{"compound": "cotunnite-type SrH2", "space_group": "Pnma", "system": "(001) surface, 18.0 Å film", "method": "PBE", "remark": "doubtful: it includes the strain energy of another functional's geometry", "surface energy γ [J m⁻²]": 0.53}
{"compound": "Cs2SnBr2I4", "space_group": "I4/mmm", "method": "PET-OMat-S (machine-learned potential)", "formation enthalpy [eV/atom]": -1.17}
{"compound": "Cd₂ZnS₃ (cadmium zinc sulfide)", "space_group": "Imm2, #44", "system": "point defect Va_Cd (q = 0), periodic cell with 30 atoms", "method": "r2SCAN+D4", "remark": "doubtful: the moment doesn't fit the electron count, so bands are partly filled on this k-mesh", "total magnetic moment per cell [Bohr magnetons]": 1.735, "maximum site-projected spin moment [Bohr magnetons]": 0.225}
{"compound": "C15 CaPd₂", "space_group": "Fd3̄m, #227", "method": "AM05", "N(E) within ~0.4 eV of E_F [states/eV per atom]": 0.506}
{"compound": "CuPt-ordered Ga₂PAs(112̄0) slab", "system": "6.0 Å thick film", "method": "LDA", "E_vac − E_VBM [eV]": 5.31}
{"compound": "K2NiF4-type Ba₂ZrO₄", "system": "point defect Bi_Zr, 1 in every 5 substituted", "method": "MACE-MPA-0 (machine-learned potential)", "ΔE_sub [eV]": 7.25}
{"compound": "NaCl-type SnSe(110) slab", "system": "12.6 Å thick film", "method": "HSE06", "theoretical bandgap energy [eV]": 0.99, "experimental value": "bulk SnSe (phase not stated): band gap 0.9 eV (indirect, bulk)"}
{"compound": "MnCoPdNi intermetallic", "space_group": "Pmm2, #25", "system": "(110) surface plane, 8.6 Å thick film", "method": "PBE", "electron work function [eV]": 4.68}
{"compound": "KO", "space_group": "P-62m", "system": "N substituting for O (site 1 of 2), 1 in 18", "method": "LDA", "remark": "doubtful: it includes the strain energy of another functional's geometry", "ΔE_sub [eV]": 3.31}
{"compound": "CdAs₂O₆", "space_group": "P3̄1m, #162", "system": "point defect Va_As (q = 0), 27-atom host supercell, chemical potentials taken from the elemental phases", "method": "MACE-MPA-0 (machine-learned potential)", "formation energy E_f [eV]": 11.20}
{"compound": "BaSr₂Ti₂SnO₉", "space_group": "P3m1, #156", "method": "MACE-MPA-0 (machine-learned potential)", "remark": "doubtful: the cell and its end members may not have kept one structure", "excess enthalpy over a mechanical mixture of P3̄m1 BaSr₂Ti₃O₉ and P3̄m1 BaSr₂Sn₃O₉ [meV per atom]": 1.680}
{"compound": "WC-type MoN(112̄0) slab", "space_group": "P6̄m2, #187", "system": "10.0 Å thick film", "method": "LDA", "remark": "doubtful: it includes the strain energy of another functional's geometry", "surface energy γ [J m⁻²]": 2.45}
{"compound": "CsCl-type LiAg(110) slab", "space_group": "Pm3̄m, #221", "system": "11.2 Å thick film", "method": "revPBE", "N(E) within ~0.2 eV of E_F [states/eV per atom]": 0.308}
{"compound": "Cd₃S₂Se", "space_group": "P3̄m1, #164", "system": "point defect Bi_S, with 25% bismuth", "method": "r2SCAN", "lattice constant a [angstrom]": 3.921, "length of lattice vector c [angstrom]": 10.18, "average nearest-neighbor distance at the 6-coordinate dopant site [angstrom]": 3.151, "relative change in mean atomic volume [%]": 6.791}
{"compound": "CrSBr", "space_group": "Pmmn, #59", "system": "2D sheet, 1 layer thick", "method": "LDA", "E_vac − E_VBM [eV]": 5.98}
{"compound": "HfGeSi₄N₈", "space_group": "P1, #1", "method": "PBEsol", "Hf–neighbour distance averaged over the 4 closest atoms [angstrom]": 2.000}
{"compound": "Sb", "system": "slab model of the (0001) surface, about 7 Å thick, with arsenic in place of the outermost antimony", "method": "PBEsol", "N(E) within ~0.2 eV of E_F [states/eV per atom]": 0.183}
{"compound": "Pt3NiAl6", "space_group": "P3m1", "system": "Au substituting for Pt (site 2 of 3), 1 in 9", "method": "PBE", "remark": "doubtful: it includes the strain energy of another functional's geometry", "ΔE_sub [eV]": 1.41}
{"compound": "YRu₂Si₂ (yttrium ruthenium silicide)", "space_group": "I4/mmm, #139", "system": "point defect Ruᵢ (q = 0), periodic cell with 25 atoms", "method": "r2SCAN", "maximum displacement of a host atom from its unrelaxed position [angstrom]": 0.589}
{"compound": "Hf₄CN₃", "space_group": "Pm3̄m, #221", "system": "point defect Sn_Hf (next to 6 N), 1 in every 16 substituted", "method": "r2SCAN", "N(E) within ~0.4 eV of E_F [states/eV per atom]": 0.275}
{"compound": "In₃GaSeS₃", "space_group": "Pm, #6", "method": "PBE+D3(BJ)", "cell volume per atom [Å3/atom]": 25.8}
{"compound": "Zr₄MoC₅ (zirconium molybdenum carbide)", "space_group": "R3̄m, #166", "system": "point defect Va_Zr (q = 0) (site 1 of 2), 30-atom host supercell, chemical potentials taken from the elemental phases", "method": "r2SCAN", "remark": "doubtful: it includes the strain energy of another functional's geometry", "formation energy E_f [eV]": 7.58}
{"compound": "ZrTiS₂Se₂", "space_group": "P3m1, #156", "method": "r2SCAN+D3(BJ)", "lattice constant a [angstrom]": 3.613, "length of lattice vector c [angstrom]": 11.86}
{"compound": "NiAl₅ intermetallic", "space_group": "P2/m, #10", "system": "point defect Ni_Al (q = 0) (next to 10 Al and 2 Ni), 36-atom host supercell, Al-rich regime", "method": "WC", "remark": "doubtful: it includes the strain energy of another functional's geometry", "formation energy E_f [eV]": -0.12}